methylated amorphous SiO2 (a model of SiOCH), with 2.8 Si-CH3 and 1.4 OH per nm², carrying the product of O-H* + MoCp2H2 → O-MoH2(C5H5)* + CpH, reaction MoH2(C5H5)* + H2 → MoH3(C5H5)* + H* (with that H on an atom that held the fragment), cell footprint 1.45 nm², gas pressure set to 10 Pa by transition-state theory on r2SCAN+rVV10 (remark: not checked against measurements; one patch of a glass that a learned potential made; the slab may have a lower form; with estimated vibrations) → E_a(from adsorbed state, 250 °C) in the Arrhenius rate law 1.45 eV, log10 of the first-order pre-exponential factor for reaction of the adsorbed species in s⁻¹ at 250 °C 13.3, log10[k(250 °C)/s⁻¹] for the adsorbed precursor state reacting -0.6, log10 of the rate constant of the reverse reaction in s⁻¹ at 250 °C 13.0, lg(r_f / s⁻¹) per site, reverse reaction excluded, T = 250 °C -9.1
model ruthenium native oxide, disordered RuO₂ on Ru(0001), OH density 3.8 per nm², reaction O-H* + Ru(EtCp)2 → O-Ru(EtCp)* + EtCpH (Ru(EtCp)2 = bis(ethylcyclopentadienyl)ruthenium) at a full inhibitor layer of bis(dimethylamino)dimethylsilane (bound by SiMe2(NMe2)2 + H* → SiC4H12N* + C2H7N; 1.9 per nm²), cell footprint 1.57 nm², gas pressure set to 10 Pa by transition-state theory on r2SCAN+rVV10 (remark: not checked against measurements; a spectator ligand has slipped on or left its metal; one patch of a glass that a learned potential made; with estimated vibrations) → E_a(from adsorbed state, 250 °C) in the Arrhenius rate law 2.57 eV, log10 of the first-order pre-exponential factor for reaction of the adsorbed species in s⁻¹ at 250 °C 12.6, log10[k(250 °C)/s⁻¹] for the adsorbed precursor state reacting -12.1, log10 of the rate constant of the reverse reaction in s⁻¹ at 250 °C 12.5, base-10 logarithm of the reactive sticking coefficient, 250 °C -23.5
amorphous HfO₂ with 6.7 OH/nm², reaction [C6H6N]* + Hf(OiPr)4 → OiPr* + [C6H6N]Hf(OiPr)3 (Hf(OiPr)4 = tetraisopropoxohafnium) at a full inhibitor layer of aniline (bound by aniline + OH* → C6H6N* + H2O; 4.2 per nm²), less one molecule per cell,, cell footprint 1.19 nm², gas pressure set to 10 Pa by transition-state theory on ωB97M-V//r2SCAN+rVV10 (remark: not checked against measurements; crowded by its periodic images; from a constrained structure, not a true saddle; one patch of a glass that a learned potential made; with estimated vibrations) → E_a(from adsorbed state, 250 °C) in the Arrhenius rate law 0.43 eV, log10[k(250 °C)/s⁻¹] for the adsorbed precursor state reacting 5.0
wz-CoO(0001) with 5.7 bridging OH nm⁻², as a model of the native oxide on cobalt, reaction [C2H5O]* + Hf(NMe2)4 → NMe2* + [C2H5O]Hf(NMe2)3 (Hf(NMe2)4 = tetrakis(dimethylamido)hafnium) at a full inhibitor layer of ethanol (bound by EtOH + OH* → C2H5O* + H2O; 5.7 per nm²), cell footprint 1.40 nm², gas pressure set to 10 Pa by transition-state theory on rev-vdW-DF2//r2SCAN+rVV10 (remark: not checked against measurements; an unconfirmed saddle; this method nearly closes the oxide's gap; with estimated vibrations) → E_a(from adsorbed state, 250 °C) in the Arrhenius rate law 2.23 eV, log10[k(250 °C)/s⁻¹] for the adsorbed precursor state reacting -11.6, base-10 logarithm of the reactive sticking coefficient, 250 °C -26.1
Ru (0001), bare, reaction CoCp2 → C10H9Co* + H* (by C-H scission; CoCp2 = bis(cyclopentadienyl)cobalt) at a full inhibitor layer of acetylacetone (enol) (bound by Hacac → C5H7O2* + ½ H2; 2.5 per nm²), cell footprint 1.57 nm², gas pressure set to 10 Pa by transition-state theory on optB88-vdW//r2SCAN+rVV10 (remark: not checked against measurements; an unconfirmed saddle; the inhibitors move aside, over an unknown barrier; with estimated vibrations) → E_a(from adsorbed state, 250 °C) in the Arrhenius rate law 0.90 eV, log10[k(250 °C)/s⁻¹] for the adsorbed precursor state reacting 3.1, log10 of the rate constant of the reverse reaction in s⁻¹ at 250 °C 9.3, base-10 logarithm of the reactive sticking coefficient, 250 °C -3.8
Rh (111), bare, reaction Ru(EtCp)2 → C14H17Ru* + H* (by C-H scission; Ru(EtCp)2 = bis(ethylcyclopentadienyl)ruthenium) at a full inhibitor layer of (dimethylamino)trimethylsilane (bound by SiMe3(NMe2) → SiC5H14N* + ½ H2; 2.0 per nm²), less one molecule per cell,, cell footprint 0.99 nm², gas pressure set to 10 Pa by transition-state theory on rev-vdW-DF2//r2SCAN+rVV10 (remark: not checked against measurements; crowded by its periodic images; its electronic state is in doubt; r2SCAN+rVV10's magnetism here may be an artefact; with estimated vibrations) → E_a(from adsorbed state, 250 °C) in the Arrhenius rate law 0.48 eV, log10[k(250 °C)/s⁻¹] for the adsorbed precursor state reacting 8.4
W (110), bare, reaction Y(MeCp)3 → C18H20Y* + H* (by C-H scission; Y(MeCp)3 = tris(methylcyclopentadienyl)yttrium) at a full inhibitor layer of (dimethylamino)trimethylsilane (bound by SiMe3(NMe2) → SiC5H14N* + ½ H2; 2.0 per nm²), cell footprint 1.48 nm², gas pressure set to 10 Pa by transition-state theory on optB88-vdW//r2SCAN+rVV10 (remark: not checked against measurements; the inhibitors move aside, over an unknown barrier; with estimated vibrations) → E_a(from adsorbed state, 250 °C) in the Arrhenius rate law 1.39 eV, log10[k(250 °C)/s⁻¹] for the adsorbed precursor state reacting -0.3, log10 of the rate constant of the reverse reaction in s⁻¹ at 250 °C 6.3, base-10 logarithm of the reactive sticking coefficient, 250 °C -8.9
hydroxylated wurtzite ZnO(0001) (5.6 bridging OH/nm²), reaction O-H* + Ru(EtCp)2 → O-Ru(EtCp)* + EtCpH (Ru(EtCp)2 = bis(ethylcyclopentadienyl)ruthenium) at a full inhibitor layer of (dimethylamino)trimethylsilane (bound by SiMe3(NMe2) + H* → SiC3H9* + C2H7N; 2.8 per nm²), cell footprint 1.44 nm², gas pressure set to 10 Pa by transition-state theory on HSE06-D3(BJ)//r2SCAN+rVV10 (remark: not checked against measurements; from a constrained structure, not a true saddle; the polar slab has an unscreened field; with estimated vibrations) → E_a(from adsorbed state, 250 °C) in the Arrhenius rate law 4.99 eV, log10[k(250 °C)/s⁻¹] for the adsorbed precursor state reacting -35.1, base-10 logarithm of the reactive sticking coefficient, 250 °C -49.2
bare TiN(100), reaction Mo(cht)(CO)3 → C10H7MoO3* + H* (by C-H scission, on the surface's metal atoms; Mo(cht)(CO)3 = tricarbonyl(cycloheptatriene)molybdenum) at a full inhibitor layer of trimethoxy(propyl)silane (bound by Si(nPr)(OMe)3 → SiC5H13O2* + CH3O*; 1.7 per nm²), 1.78 nm² cell, gas at 10 Pa by transition-state theory on optB88-vdW//r2SCAN+rVV10 (remark: not checked against measurements; an unconfirmed saddle; with estimated vibrations) → E_a(from adsorbed state, 250 °C) in the Arrhenius rate law 1.92 eV, log10[k(250 °C)/s⁻¹] for the adsorbed precursor state reacting -5.4, log10 of the rate constant of the reverse reaction in s⁻¹ at 250 °C 9.3, base-10 logarithm of the reactive sticking coefficient, 250 °C -15.7
Si(100)-(2×1), with one OH and one H on each dimer, and every OH on the same side of the row, reaction O-[C3H9Si]* + Hf(NMe2)4 → O-Hf(NMe2)3* + [C3H9Si]NMe2 (Hf(NMe2)4 = tetrakis(dimethylamido)hafnium) at a full inhibitor layer of (dimethylamino)trimethylsilane (bound by SiMe3(NMe2) + H* → SiC3H9* + C2H7N; 3.4 per nm²), 1.18 nm² cell, gas at 10 Pa by transition-state theory on HSE06-D3(BJ)//r2SCAN+rVV10 (remark: not checked against measurements; from a constrained structure, not a true saddle; with estimated vibrations) → E_a(from adsorbed state, 250 °C) in the Arrhenius rate law 4.49 eV, log10[k(250 °C)/s⁻¹] for the adsorbed precursor state reacting -33.4, base-10 logarithm of the reactive sticking coefficient, 250 °C -47.6
bare TiSi₂ (C54) (001), reaction C6H6N* + H2O → aniline + OH* at a full inhibitor layer of aniline (bound by aniline → C6H6N* + H*; 4.5 per nm²), cell footprint 1.57 nm², gas pressure set to 10 Pa by transition-state theory on rev-vdW-DF2//r2SCAN+rVV10 (remark: r2SCAN+rVV10 missed its lab check on layers' densities and losses; a higher saddle may lie on the way; a lower path may exist; the saddle may be that of another motion; the slab has a lower form) → E_a(from adsorbed state, 250 °C) in the Arrhenius rate law 0.80 eV, log10[k(250 °C)/s⁻¹] for the adsorbed precursor state reacting 4.9, log10 of the rate constant of the reverse reaction in s⁻¹ at 250 °C 5.9, base-10 logarithm of the reactive sticking coefficient, 250 °C -6.1
Si₀.₅Ge₀.₅(100)-(2×1) slab with one H adsorbed on each atom of the surface dimers, reaction Ge-H* + MoO2Cl2 → Ge-Cl* + MoHO2Cl, cell footprint 1.22 nm², gas pressure set to 10 Pa by transition-state theory on r2SCAN+rVV10 (remark: this method missed its lab check on sticking probabilities; one random arrangement of the alloy) → E_a(from adsorbed state, 250 °C) in the Arrhenius rate law 0.90 eV, log10 of the first-order pre-exponential factor for reaction of the adsorbed species in s⁻¹ at 250 °C 12.3, log10[k(250 °C)/s⁻¹] for the adsorbed precursor state reacting 3.6, log10 of the rate constant of the reverse reaction in s⁻¹ at 250 °C 10.1, base-10 logarithm of the reactive sticking coefficient, 250 °C -9.6